DFT results

| Compound | System | Theory | Remark | Si–Si distance at the transition state (breaking bond) [angstrom] | Magnitude of the imaginary vibrational wavenumber at the saddle point, slab kept rigid [1/cm] | q_ads(TS), net Bader charge [e] | Zero-point vibrational energy correction to the forward reaction barrier [eV] |
|---|---|---|---|---|---|---|---|
| reaction SiCl2SiCl3* → SiCl3* + SiCl2* on Si-terminated tetragonal MoSi2(112) precovered with 7.3 N per nm² | A = 1.24 nm² | rev-vdW-DF2 | the layer has a lower arrangement that the search missed; the surface itself rearranges; may include a further rebuilding of the surface; a lower path, on which other bonds change too, may exist | 2.96 | 57 | -0.23 | -0.03 |
| reaction Si2* → 2 Si* on Si-terminated Mo3Si(110) | - | rev-vdW-DF2 | - | 3.65 | 112 | -0.24 | -0.01 |
| splitting of surface-bound Si₂H₆ into 2 surface-bound SiH₃ fragments on ruthenium(0001) with a pre-existing oxygen coverage of 5.9 atoms per nm² | A = 1.02 nm² | rev-vdW-DF2 | - | 3.43 | 155 | 0.62 | -0.03 |
| SiH₂SiH₂* → 2 SiH₂* on the Si-terminated IrSi(011) surface (b < a < c) | - | rev-vdW-DF2 | - | 3.25 | 96 | 0.98 | -0.02 |
| *SiCl₂SiCl₃ → *SiCl₃ + *SiCl₂ on the Si-terminated (111) facet of CoSi₂ | - | rev-vdW-DF2 | - | 2.83 | 65 | -0.21 | -0.02 |
| dissociation of adsorbed Si₃H₈ into adsorbed SiH₃SiH₂ and SiH₃ on the Si-terminated (112) surface of tetragonal WSi₂ | - | rev-vdW-DF2 | - | 2.59 | 161 | 0.03 | -0.04 |
| the reaction Si2* → 2 Si* on Al-terminated RuAl(100) | - | rev-vdW-DF2 | - | 4.39 | 61 | -2.50 | 0.00 |
| *SiH₃SiH₂SiH₂ → *SiH₂SiH₂ + *SiH₃ on the Si-terminated (111) facet of NiSi₂ | - | rev-vdW-DF2 | - | 2.60 | 158 | 0.10 | -0.04 |